Simulation summary

Task: estimate the GAM result for the (100) surface of ScGeTaO<sub>6</sub> (P4<sub>2</sub>nm) (film thickness 7.0 Å).
Answer: ionization energy 7.51 eV

Task: estimate the PBEsol+D3(BJ) result for the (11-20) surface of CaMg5As4 (P-3m1) (8.6 Å film).
Answer: ionization energy 4.42 eV

Q: What does HSE12s give for the (100) surface of InAl<sub>4</sub>As<sub>3</sub>Sb<sub>2</sub> (Imm2) (film thickness 8.4 Å)?
A: The ionization energy is 5.29 eV.

Task: estimate the DFT-LDA result for the (001) surface of scheelite-type CaMoO<sub>4</sub> (film thickness 11.3 Å).
Answer: ionization energy 7.66 eV

Q: What does HSE06 hybrid DFT give for a neutral Ga vacancy in a sheet of GaBNP (32-atom cell) (remark: doubtful)?
A: The ionization energy is 5.85 eV.

Q: What does r²SCAN+D3(BJ)+SOC give for a nanosheet of VPtSe3Te (Pm, No. 6) (number of layers: 1) (remark: doubtful)?
A: The ionization energy is 5.27 eV.

Q: What does DFT (PBEsol) give for the (110) surface of AgCl (P4<sub>2</sub>/mnm) (film thickness 17.5 Å) (remark: doubtful: the cells may differ in a second way, such as a distortion that only some of them made, so their differences needn't come from the stated change)?
A: The ionization energy is 6.34 eV.
In the lab, AgCl (Fm-3m) shows an ionisation energy of 6 eV (photoemission threshold).

Task: estimate the HISS result for the (010) surface of FeAsSe (P2<sub>1</sub>/c) (film thickness 8.7 Å).
Answer: ionization energy 4.84 eV

Task: estimate the DFT (PBEsol) result for the (11-20) surface of TlSbTeO<sub>6</sub> (P312) (film thickness 7.9 Å).
Answer: ionization energy 7.15 eV

Q: What does TASK give for the (110) surface of AgHS (Ama2) (film thickness 10.8 Å)?
A: The ionization energy is 5.44 eV.

Task: estimate the HSE06+D3 result for a sheet of Li2TeI6 (R-3) (2 layers).
Answer: ionization energy 6.86 eV

Q: What does HSE06 hybrid DFT give for the (010) surface of FrSeO<sub>2</sub>F (P2<sub>1</sub>/m) (film thickness 13.2 Å)?
A: The ionization energy is 7.36 eV.